First-principles data

Q: What does RPBE give for beta-Si3N4?
A: The hole effective mass (harmonic mean over directions) is 1.051 m0.

Q: What does DFT (PBEsol) give for 18R-ZnS ([0001] axis strained uniaxially by +1%)?
A: The hole effective mass (harmonic mean over directions) is 0.413 m0, the strain energy E_s is 0.651 meV atom⁻¹ and the tension-positive uniaxial stress is 1.220 GPa.
In experiments on unstrained ZnS (phase not stated), the hole mass is 0.58 m_e (300 K, zincblende and wurtzite not distinguished).

Q: What does WC give for K2NaCl3 [I4/mmm] (-2% (001) biaxial strain)?
A: The hole effective mass (harmonic mean over directions) is 1.790 m0.

Q: What does vdW-DF2 give for Ba3TiO5 [I4/mcm] (remark: doubtful)?
A: The hole effective mass (harmonic mean over directions) is 1.400 m0.

Q: What does DFT (PBEsol) give for YScIn2N4 [Pm]?
A: The hole effective mass (harmonic mean over directions) is 0.645 m0.

Q: What does r2SCAN+D3(BJ) give for Sr3Ga2O5Cl2 [I4/mmm] (fixed Ca3Ga2O5Cl2 cell)?
A: The hole effective mass (harmonic mean over directions) is 1.461 m0.

Task: estimate the WC result for a 2D sheet of PbHgSe2 (biaxial strain ε_∥ = -1.5%).
Answer: hole effective mass (harmonic mean over directions) 0.107 m0

Q: What does DFT (PBE) give for BaCaYBiO6 [F-43m] (remark: doubtful)?
A: The hole effective mass (harmonic mean over directions) is 1.349 m0.

Task: estimate the WC result for Al3As2Sb [Cm].
Answer: hole effective mass (harmonic mean over directions) 0.212 m0

Task: estimate the GLLB-SC result for Al2BN3 [P63mc] (at a pressure of 4 GPa).
Answer: hole effective mass (harmonic mean over directions) 0.893 m0

Task: estimate the DFT (PBE) result for a sheet of ZrSn3S8 (-0.75% uniaxial strain in its plane, at right angles to a shortest lattice vector).
Answer: hole effective mass (harmonic mean over directions) 0.383 m0, strain energy E_s 0.518 meV atom⁻¹ and σ_2D (uniaxial, tensile positive) -0.447 N/m

Q: What does WC give for HfAsI [P3m1]?
A: The hole effective mass (harmonic mean over directions) is 1.025 m0.